Simulation summary

compound	space group	case	method	remark	result
an O vacancy with added S near the interface of amorphous HfO2 on amorphous SiO2	-	1.2 Å into the amorphous HfO2 from interface 1	HSE06	one site in one model	net spin magnetic moment in charge state 0 0.00 Bohr magnetons; distance from the S atom to its nearest bonded neighbor, Hf, in the 0 charge state 2.469 angstrom; IAO charge of the S atom, charge state 0 -0.58 e
SiH3CH3(ad) → SiH2CH3(ad) + H(ad) on RuSi(110) (CsCl prototype, Ru/Si-terminated) with PF3 precoverage 3.1 nm⁻²	-	surface cell area 0.97 nm²	optB88-vdW//rev-vdW-DF2	the same calculation in rev-vdW-DF2 missed its lab check on clean surfaces' barriers	reverse activation energy relative to the separately adsorbed products 0.46 eV; apparent activation barrier, referenced to the gas-phase reactant -0.92 eV; transition-state destabilization relative to the clean surface, both energies referenced to the gas (positive = less stable) 0.19 eV
zincblende Si0.5Ge0.5	-	Ag_Si, an ordered alloy, charge -2, spin 1/2, about C1 symmetry, nucleus: Si with 4 Ge at 2.39 to 2.41 Å, 2.39 Å from the atom with the most spin	DD-PBE0 on HSE06 geometries	-	net unpaired spin inside the atomic Voronoi polyhedron 0.037 electrons
reaction (CH3)2NNH2* → N(CH3)2* + NH2* on Mo(110) precovered with 2.3 acac per nm²	-	1.75 nm² cell, acac: acetylacetonate	harmonic transition-state theory on r²SCAN+rVV10//rev-vdW-DF2	the same calculation in rev-vdW-DF2 missed its lab check on clean surfaces' barriers; the layer has a lower arrangement that the search missed; may be too fast, as any rise to the separated fragments isn't counted	log10(k1/s⁻¹), forward step, T = 200 °C 8.7; log10(k1/s⁻¹), forward step, T = 300 °C 9.5; log10(k1/s⁻¹), forward step, T = 400 °C 10.1
α-cristobalite SiO2(101) with 4.9 single silanols per nm²	-	reaction O-H* + Si(NMe2)4 → O-Si(NMe2)3* + HNMe2 (first ligand exchange), 1.63 nm² cell	RPBE//r²SCAN+rVV10	r2SCAN+rVV10 missed its lab check on barriers	transition-state energy above the adsorbed reactants 1.09 eV; TS energy relative to isolated reactants 1.47 eV; reverse barrier height measured from the adsorbed product state 1.86 eV; effective barrier with desorption included (largest climb from any state to a later one along the reaction path) 1.47 eV
interstitial H near the interface of Si3N4 on Si(111)	-	0.3 Å into the Si from interface 1, bonded to 1 N at charge +1, bonded to 1 Si at charge -1	HSE06	one site in one model	net spin magnetic moment in charge state 0 1 Bohr magnetons; distance from the H atom to its nearest bonded neighbor, Si, in the 0 charge state 1.506 angstrom; IAO charge of the H atom, charge state 0 -0.14 e; Hirshfeld spin on the main spin-bearing atom, Si, q = 0 0.41 Bohr magnetons
β-Ga2O3	C2/m	Fe on Ga's site next to Zn on Ga's site, charge +1, spin 3/2, on the Ga site with 4 O at a mean 1.84 Å and the Ga site with 6 O at a mean 2.00 Å, about C1 symmetry, nucleus: Fe with 6 O at 1.72 to 2.00 Å, part of the defect and with the most spin	PBEsol on HSE06 geometries	transition-metal guests' couplings missed their lab check; the ground state is unsure; the orbital term is left out, and may be large	⁵⁷Fe isotropic HFC constant -12.5 MHz; ⁵⁷Fe dipolar hyperfine parameter A_dip (A∥ = A_iso + 2A_dip) 0.91 MHz
amorphous phase of In-Ga-Zn-O with 1:1:4 cation stoichiometry	-	H atom (neighbours Zn at 1.57 Å (which has 3 O), In at 2.02 Å (4 O); nearest O at 2.36 and 2.54 Å) at an O vacancy with one H 3.6 Å away (charge -1; as H on metal; the missing O was bonded to 2 In and 2 Zn; the metals nearest to the vacant site are In at 1.8 Å, In at 2.1 Å, Zn at 2.3 Å, Zn at 2.4 Å and In at 3.5 Å)	r²SCAN	such values missed their lab check, which had only other elements; a learned potential made the glass; it may ionize in a larger cell; metals trap two of the electrons, and in HSE06 such forms are almost never as stable as charge +1	electric quadrupole coupling constant C_Q of the ²H nucleus 0.078 MHz; asymmetry parameter of the nuclear quadrupole interaction 0.23
hydrogen-passivated Si(100)-2×1 surface with one hydrogen atom on each dimer atom	-	etch step I2(g) → I (held as an anion, near the surface but with no covalent bond to it) + I (on a further Si), with the surface's Si-Si parted, and Si-H formed (the first reaction of I2 near the Si-Si back bond of (*Si)SiI3; once the site has reacted with 2 HI), 1.18 nm² surface cell	RPBE//r²SCAN+rVV10	not checked against measurements	ΔE_ads prior to reaction (< 0 when bound) 0.06 eV; energy of the product state with respect to the non-interacting reactants 1.29 eV
bromine-modified monoclinic HfO2(-111) (formerly bare, O substituted by 2 Br, 3.1 per nm²)	-	recoil ejection of HfBr from the surface, outward-normal kick to the whole HfBr group incl. shared ligands, 4 Hf-O, 1 Hf-Br and 1 Br-Hf bonds to the surface, Hf 2.50 Å below the highest atom, 1.31 nm² cell, 0 K	r²SCAN	-	⟨d(Hf-O)⟩ to the surface before the kick 2.02 angstrom; Hf–Br distance (bond to the surface, before recoil) 2.90 angstrom; Br–Hf distance (bond to the surface, before recoil) 2.80 angstrom; pre-kick Hf-Br bond length in the group 2.67 angstrom; summed Bader atomic charges of the moiety before the momentum kick 1.89 e; q_Bader of the kicked Hf (before the kick) 2.50 e
hexagonal Ti2AlN	No. 194	F diffusing interstitially, direction of minimum diffusion coefficient: [001]	r²SCAN+rVV10 + harmonic transition-state theory on rescaled r²SCAN geometries and vibrations	not checked against measurements; one saddle of the network is mostly a move of host atoms, with an assumed prefactor	log₁₀ D (D in m²/s) at 100 °C -77.7; log₁₀ D (D in m²/s) at 400 °C -45.4; log₁₀ D (D in m²/s) at 800 °C -30.5; activation energy for diffusion from the Arrhenius slope at 400 °C 5.36 eV; log₁₀[D₀/(m² s⁻¹)] at 400 °C -5.3
outward diffusion of N at the stepped Ru(10-15) surface	-	the most weakly bound atom of an adsorbed layer of 9.9 N atoms/nm² (10 per cell), with the others left on the surface, from its most stable site 2.15 to 4.3 Å deep to that up to 2.15 Å deep	RPBE + harmonic transition-state theory on rescaled rev-vdW-DF2 geometries and vibrations	not checked against measurements	base-10 logarithm of the rate constant in s⁻¹ at 200 °C 3.0; base-10 logarithm of the rate constant in s⁻¹ at 300 °C 4.8; base-10 logarithm of the rate constant in s⁻¹ at 400 °C 6.0
hydroxylated wurtzite ZnO(0001), with 5.6 bridging OH per nm²	-	surface O atom (bonded to H and Zn, and to In of the adsorbate; donating an H bond to O; 0.6 Å above the adsorbate-free surface's top heavy atom) beside the adsorbed product of the step O-H* + InMe2(dmp) → O-InMe(dmp)* + CH4 (dmp = 3-dimethylaminopropyl), coverage 0.92 per nm²	PBEsol ΔSCF on r²SCAN+rVV10 geometries	its lab check passed, but had no case like this; the slab has an unscreened polarization field; the slab's own field lowers the top's lines by roughly 0.2 eV against the substrate's; the product may have lower forms	binding energy Eb of the oxygen 1s level with respect to the vacuum level of the surface without adsorbates (calibrated to one measured line) 534.18 eV; ΔEB(O 1s) relative to the substrate line 0.65 eV
zincblende CdTe	No. 216	As_Te, total magnetic moment 1 μB for q = 0 and 0 μB for q = -1	HISS	one charge is never the lowest (negative U); from an extrapolated curve; such values missed their lab check	relaxation energy in charge state 0, from the equilibrium geometry of charge state -1 0.29 eV; Huang–Rhys factor on the q = 0 potential energy surface, starting from the q = -1 structure 32
the reaction AlH3(N(CH3)3)* → AlH2(N(CH3)3)* + H* on Al/Sc-terminated Al3Sc(111) precovered with 2.5 Me-amd per nm²	-	2.03 nm² cell, Me-amd: N,N'-dimethylacetamidinate	harmonic transition-state theory on optB88-vdW//rev-vdW-DF2	the same calculation in rev-vdW-DF2 missed its lab check on clean surfaces' barriers; the layer rearranges into a higher form than its reference, and a lower one may exist; it may split as it lands; may be too fast, as any rise to the separated fragments isn't counted	log10(k1/s⁻¹), forward step, T = 200 °C 11.8; log10(k1/s⁻¹), forward step, T = 300 °C 12.0; log10(k1/s⁻¹), forward step, T = 400 °C 12.1
C	Fd-3m	interstitial Na at the 30° Shockley partial, Burgers vector 1/6⟨112⟩, line along ⟨110⟩, glide plane (111), core structure: glide set, with its core atoms paired along the line, one defect per 10.1 Å of line	HSE06 on r²SCAN geometries	the same calculation in r2SCAN missed its lab check in Si	dislocation binding energy of the defect with charge +1, positive if attractive 9.17 eV; dislocation binding energy of the defect with charge 0, positive if attractive 9.55 eV; dislocation binding energy of the defect with charge -1, positive if attractive 9.82 eV